At the DFT (PBEsol) level, ZnPbF6(10-10) surface (space group R-3, No. 148) (t_film = 4.6 Å) shows a surface energy of 0.46 J/m².
According to mBEEF, Ho2Fe6BC3 (space group P-6m2, No. 187) (remark: doubtful: it includes the strain energy of another functional's geometry) has an energy of mixing from HoFe3B2 and HoFe3C2 in the P6/mmm structure of 47.73 meV/atom.
At the MACE-MPA-0 (machine-learned potential) level, Ta7Ni6 (space group R-3m, No. 166) shows an elastic constant C44 of 67.83 GPa, a Poisson's ratio (Hill average) of 0.335, a longitudinal speed of sound in a polycrystal of 4.784 km/s, a transverse speed of sound in a polycrystal of 2.385 km/s and an elastic Debye temperature of 325.8 K.
At the DFT (LDA) level, NbRu2Al (space group Fm-3m) shows a density of states within about 0.4 eV of the Fermi level of 0.133 states/eV per atom.
According to DFT (r2SCAN), Ta2Mo5(10-11) surface (space group R-3m, No. 166) (t_film = 7.6 Å) has a mean distance to the nearest neighbour of 2.623 Å, a distance between the film's outermost nuclei of 6.583 Å and a shortest distance between two atoms of 2.530 Å.
At the r²SCAN+D3(BJ) level, a sheet of MgI2 (space group P3m1) (1 layer) shows a cleavage energy of 0.19 J/m².
At the hybrid DFT (HSE06) level, Zr3Ti2NbNi9 (space group Cm, No. 8) shows a calculated band gap of 0.00 eV.
According to DFT (r2SCAN), Se_{S} (site 1 of 2) in Y4CS3 (space group I4/mmm, No. 139) (substituted fraction x = 1/12) has a density of states within about 0.4 eV of the Fermi level of 0.294 states/eV per atom.
At the DFT (PBEsol) level, Mn2Ga2AlIn (space group Amm2, No. 38) shows a lattice constant a of 4.207 Å, a lattice constant b of 5.355 Å, a lattice constant c of 8.820 Å, a density of 6.538 g/cm³, a mean distance to the nearest neighbour of 2.517 Å and a mean distance from Al to its 10 nearest neighbours of 2.752 Å.
At the rVV10 level, Nb2W2S5Se3 (space group P1, No. 1) shows a density of states within about 0.4 eV of the Fermi level of 0.411 states/eV per atom.
According to DFT (r2SCAN), V_{O}^{0} (site 4 of 7) in ThTa2O7 (space group P-1, No. 2) (cell size N_atoms = 40) (remark: doubtful: the result may have an error that comes from the set-up or the analysis) has a mean outward shift of the defect site's first shell of neighbours of 0.042 Å.
At the hybrid DFT (HSE06) level, Mg4PtPdGe2(11-20) surface (space group P-6m2, No. 187) (t_film = 4.4 Å) shows a calculated band gap of 0.00 eV.
According to r²SCAN+SOC, LaNb2Al4(100) surface (space group I4/mmm, No. 139) (t_film = 10.5 Å) has a surface energy of 1.61 J/m².
At the DSH level, Mo_{Ta} in Na2LiTaS4 (space group P-42m, No. 111) (substituted fraction x = 1/4) (remark: doubtful) shows a calculated widest gap near the Fermi level of 3.684 eV.
At the DFT (r2SCAN) level, La_{Y} in Y2IrPt3Al4 (space group P-4m2, No. 115) (substituted fraction x = 1/8) shows a lattice constant a of 4.192 Å, a lattice constant c of 10.37 Å, a mean distance from the doped site to its 16 nearest neighbours of 3.296 Å and a change in volume per atom of 0.772 %.
According to DFT (PBEsol), Hf6In5Sb(010) surface (space group Cmmm, No. 65) (t_film = 6.6 Å) has a work function of 4.05 eV.
At the DFT (PBEsol) level, SrAg2Te2(11-20) surface (space group P-3m1, No. 164) (t_film = 9.3 Å) shows a calculated smallest direct gap of 1.276 eV.
According to HISS, a (010) slab of Co2Pt2NiAl (ca. 7 Å thick, in the ordered crystal's own setting, outermost Al sites occupied by Fe) has a magnetic moment of 1.16 μB per atom.
According to DFT (r2SCAN), La4Cu8Ge2SbP5 (space group Fmm2, No. 42) has a mean distance from P to its 4 nearest neighbours of 2.423 Å.
According to MACE-MPA-0 (machine-learned potential), Fe4RuCo4Ni (space group Pm, No. 6) has a formation energy of 0.05 eV per atom.
According to DFT (r2SCAN), NbWGe2Si2(100) surface (space group C2/m, No. 12) (t_film = 16.3 Å) has a mean distance to the nearest neighbour of 2.612 Å, a distance between the film's outermost nuclei of 14.93 Å and a shortest distance between two atoms of 2.486 Å.
According to r²SCAN+D3(BJ), a neutral Cd-on-Zn antisite (next to 4 S) in Cd5Zn2S6Se (space group R3m) (42-atom cell, from the pure elements) has a formation energy of 0.06 eV.
At the vdW-DF3-opt2 level, YAgAl(10-10) surface (space group P-62m, No. 189) (t_film = 12.4 Å) shows a density of states within about 0.2 eV of the Fermi level of 0.739 states/eV per atom.
At the hybrid DFT (HSE06) level, the (100) surface of Zr2TiGa2 (space group P4/mbm) (10.5 Å film) shows a calculated band gap of 0.00 eV.
At the DFT (r2SCAN) level, α-cristobalite germanium dioxide(101) surface (t_film = 12.3 Å) shows a surface energy of 0.82 J/m².
According to HISS, Pb substituting for Na (4-fold site) in Na2Ga2O2SSe (space group Pm) (1 in 8) has a calculated widest gap near the Fermi level of 1.988 eV, a calculated gap between filled and empty levels of 1.384 eV, a net spin moment of the cell of 1 μB and a largest spin moment on one atom of 0.284 μB.
At the hybrid DFT (HSE06) level, the (110) surface of Ga2PBi (space group I-42d) (6.2 Å film) shows an ionization energy of 4.83 eV.
At the hybrid DFT (HSE06) level, Ge substituting for B (site 1 of 2) in GaB4P5 (space group Imm2) (1 in 12) shows a calculated widest gap near the Fermi level of 0.625 eV and a calculated gap between filled and empty levels of 0.000 eV.
At the PBEsol+D3 level, As substituting for Si in stishovite (SiO2) (space group P42/mnm) (1 in 8) (remark: doubtful: it includes the strain energy of another functional's geometry) shows a substitution energy of 7.32 eV.
At the hybrid DFT (HSE06) level, Ag4Al3 (space group R3, No. 146) shows a formation energy of -0.02 eV per atom.
According to DFT (PBEsol), CdGeAsP (space group P1, No. 1) has a density of 5.006 g/cm³, a mean distance to the nearest neighbour of 2.409 Å, a mean distance from P to its 4 nearest neighbours of 2.464 Å and a mean distance from As to its 4 nearest neighbours of 2.545 Å.
At the PET-OMat-S (machine-learned potential) level, Sc_{Mg} in Sr3Mg2Cu2As4 (space group P-3m1, No. 164) (substituted fraction x = 1/8) shows a substitution energy of -0.44 eV.